First-principles data

When MgPdTeO6 in P312, no. 149 is calculated with HSE06, the E_f is -1.18 eV per atom.
We ran r2SCAN+D4 on Pt3Bi5Se in P31m, no. 157 and found that its V/N is 25.3 Å³/atom.
When a (0001)-oriented SrY2Rh9 surface in R-3m, no. 166 is calculated with the study of adsorption in BEEF-vdW (on RPBE's structures), the BEEF-vdW error estimate for E_ads(H) is 0.14 eV, the standard deviation σ_BEEF of the binding energy of adsorbed CH3 is 0.16 eV and the standard deviation of E_ads(H) − E_ads(CH3) over the BEEF-vdW ensemble is 0.06 eV.
When a (001)-oriented KW2O4F5 surface in P2/c, no. 13 is calculated with r2SCAN+rVV10, the semilocal ionisation potential IP = E_vac − EV is 9.49 eV and the semilocal EA is 6.18 eV.
When a (010)-oriented IrPt3Si2 surface in Pmn21, no. 31 is calculated with RPBE, the RPBE-calculated oxygen adsorption energy ΔE_O* is 0.73 eV.
When CuV(PO4)2 in P21/m, no. 11 is calculated with HSE06, the calculated smallest valence-to-conduction band separation at the same k-point is 2.74 eV.
When Cs2SrF4 in Cmce is calculated with r2SCAN+rVV10, the mass density is 4.36 g/cm³, the formation energy ΔEcp relative to the most competing phases is 26 meV/atom and the cohesion energy is 4.48 eV per atom.
When neutral V_Ti in Ti3Ru6AlSi2 in Fddd, no. 70 is calculated with r2SCAN, the change in net magnetic moment per vacancy is 0.00 Bohr magnetons.
We ran r2SCAN on a (0001)-oriented La2Ru5Ga2 surface in R-3m, no. 166 and found that its N2 adsorption energy ΔE_ads in the molecular state from r2SCAN is -2.02 eV.
When BaYPt4 in R-3m is calculated with r2SCAN, the calculated Eg is 0.00 eV.
When Na3CuAl4O8 in P1, no. 1 is calculated with r2SCAN, the shear modulus G is 46 GPa and the tensile modulus is 120 GPa.
We ran r2SCAN on PtSnTe in P213, no. 198 and found that its shear modulus G is 61 GPa and its tensile modulus is 154 GPa.
In the lab, BiVO4 (pucherite, Pbcn) shows a density of 6.63 g/cm³ (calculated from unit cell, X-ray). When tetragonal scheelite bismuth vanadate is calculated with r2SCAN, the mass density is 7.06 g/cm³, the formation energy ΔEcp relative to the most competing phases is -61 meV/atom and the cohesion energy is 5.17 eV per atom.
When Na2Zn2TeO6 in C2221, no. 20 is calculated with r2SCAN, the total magnetic moment per atom is 0.00 Bohr magnetons per atom.
When Co3Ir2 in C2/m, no. 12 is calculated with r2SCAN, the mass density is 14.92 g/cm³, the formation energy ΔEcp relative to the most competing phases is 68 meV/atom, the cohesion energy is 5.62 eV per atom and the total density of states (TDOS) at EF is 1.07 per eV per atom.
When BaCr5Te2Se6 in C2/m, no. 12 is calculated with r2SCAN (remark: the magnetic order is undecided), the total magnetic moment per atom is 0.00 Bohr magnetons per atom.
We ran r2SCAN on Co3Zn4 in I4/mmm, no. 139 and found that its mass density is 8.38 g/cm³, its formation energy ΔEcp relative to the most competing phases is 70 meV/atom, its cohesion energy is 2.86 eV per atom and its total density of states (TDOS) at EF is 0.39 per eV per atom.
We ran rev-vdW-DF2 on Ta6NbPdS in P4/nmm, no. 129 and found that its V/N is 17.2 Å³/atom.
We ran r2SCAN on ScTa3N4 in P-3m1, no. 164 and found that its V/N is 10.7 Å³/atom.
We ran r2SCAN on Ti9In4C6 in P3m1, no. 156 and found that its mass density is 6.02 g/cm³, its formation energy ΔEcp relative to the most competing phases is 21 meV/atom, its cohesion energy is 5.95 eV per atom and its total density of states (TDOS) at EF is 0.33 per eV per atom.
As measured, NbGe2 (P6222) has a formation enthalpy of -20.8 kcal/mol (298 K). We ran r2SCAN on niobium digermanide in Cmcm, no. 63 and found that its E_f is -0.19 eV per atom.
We ran r2SCAN+rVV10 on Na7Ba8AgTe8F8 in P-42m, no. 111 and found that its V/N is 26.7 Å³/atom.
We ran r2SCAN on TiRu3Ge2 in P-3m1, no. 164 and found that its total magnetic moment per atom is 0.00 Bohr magnetons per atom.
When a (410)-oriented BaPdGe surface in P213, no. 198 is calculated with r2SCAN, the E_surf is 0.90 J/m².
We ran HSE06 on LiClF4 in I-4, no. 82 and found that its calculated smallest valence-to-conduction band separation at the same k-point is 5.76 eV.
We ran r2SCAN on a (10-10)-oriented calcium telluride surface in P63/mmc, no. 194 and found that its E_surf is 0.54 J/m².
We ran r2SCAN on a (111)-oriented ZrTl2 surface in P4/mmm, no. 123 and found that its E_surf is 0.84 J/m².
When a (001)-oriented Nb24As17S10 surface in Cm, no. 8 is calculated with PET-MAD, on structures that it relaxed and DFT didn't (remark: on the first side of (001), with the saddle 0.69 eV below the gas), the dissociative adsorption barrier of gas-phase H2 (MLIP, on MLIP-relaxed structures) is 0.00 eV.
When CoCr3Cl12 in P2, no. 3 is calculated with r2SCAN+U+rVV10, the sliding barrier ΔE_slide is 0.95 meV/Å².
When ScRu2Si2 in I4/mmm, no. 139 is calculated with r2SCAN, the total magnetic moment per atom is 0.00 Bohr magnetons per atom.
When BaCuB2O5 in C2 is calculated with r2SCAN, the calculated Eg is 1.59 eV.
When a (100)-oriented Cu2ThTi2O7 surface in Cmcm, no. 63 is calculated with r2SCAN, the ionization potential (IP) is 5.32 eV.